With WC, we obtain for manganese aluminum in P4/mmm (spins 120° spiral) a density of states within about 0.4 eV of the Fermi level of 0.891 states/eV per atom, a largest spin moment on one atom of 2.286 μB and an energy relative to the parallel start of 146.0 meV per Mn atom. Experimentally, MnAl (τ, P4/mmm) has an ordered moment of 1.94 μB (for Mn).

Calculations on MoZrTi2Se8 in P2/m with r2SCAN+rVV10 yield a density of states within about 0.4 eV of the Fermi level of 0.302 states/eV per atom, a spin polarisation near the Fermi level of 45.37 % and a largest spin moment on one atom of 1.695 μB.

With DFT-HSE06, we obtain for In2Ru8Sc5Hf in P2/m a density of states within about 0.4 eV of the Fermi level of 0.455 states/eV per atom.

With DFT (LDA), we obtain for In4Cu3Ni5 in P3m1 (at 12 GPa) a density of states within about 0.4 eV of the Fermi level of 0.514 states/eV per atom.

With DFT-r2SCAN, we obtain for RuMo2Nb3 in Cmmm (-0.75% biaxial strain in the (001) plane) a density of states within about 0.4 eV of the Fermi level of 0.536 states/eV per atom, an energy relative to the unstrained cell of 3.026 meV/atom and a mean in-plane stress, positive in tension of -3.639 GPa.

Calculations on NbTiC in P3m1 (P3m1 order with 25% unlike pairs) with r2SCAN+rVV10 yield a density of states within about 0.4 eV of the Fermi level of 0.704 states/eV per atom.

Calculations on Al3Ni2Ru4Ti2Si in I4mm (-2% biaxial strain in the (001) plane) with DFT (LDA) yield a density of states within about 0.4 eV of the Fermi level of 0.438 states/eV per atom.

With DFT-r2SCAN, we obtain for AlNb5HfN7 in I4mm a density of states within about 0.4 eV of the Fermi level of 0.336 states/eV per atom.

Calculations on Pd5Co in P-62m (spins parallel) with TM yield a density of states within about 0.4 eV of the Fermi level of 1.227 states/eV per atom, a spin polarisation near the Fermi level of -46.94 % and a largest spin moment on one atom of 2.243 μB.

With r2SCAN+rVV10, we obtain for tungsten trisulphide in P-42_1m a density of states within about 0.4 eV of the Fermi level of 0.548 states/eV per atom.

With r2SCAN+rVV10, we obtain for La5ZnPb3 in P63/mcm (-0.8% biaxial strain in the (0001) plane) a density of states within about 0.4 eV of the Fermi level of 1.020 states/eV per atom, an energy relative to the unstrained cell of 1.507 meV/atom and a mean in-plane stress, positive in tension of -0.961 GPa.

Calculations on brownmillerite Fe2Sr2O5 in Pbcm (+1.6% uniaxial strain along [010]) with DFT-PBEsol yield a density of states within about 0.4 eV of the Fermi level of 0.438 states/eV per atom, a spin polarisation near the Fermi level of -37.44 %, a largest spin moment on one atom of 3.405 μB, an energy relative to the unstrained cell of 1.020 meV/atom and a uniaxial stress, positive in tension of 1.651 GPa. Measurements on unstrained Fe2Sr2O5 (Pnma) find an ordered moment of 4.5 μB (for Fe, 77 K).

With vdW-DF-cx, we obtain for C20H20F6O4PS12 in P-1 a density of states within about 0.4 eV of the Fermi level of 0.069 states/eV per atom.

Calculations on MoTi3NiSi7 in Pmm2 (on the lattice of MoCo3NiSi7) with optPBE-vdW yield a density of states within about 0.4 eV of the Fermi level of 0.502 states/eV per atom.

With DFT-r2SCAN, we obtain for Ni8IrCoNb2 in P-4m2 a density of states within about 0.4 eV of the Fermi level of 0.743 states/eV per atom, a spin polarisation near the Fermi level of -22.87 % and a largest spin moment on one atom of 1.825 μB.

With SCAN, we obtain for Hf5Se9Te in P3m1 a density of states within about 0.4 eV of the Fermi level of 0.161 states/eV per atom.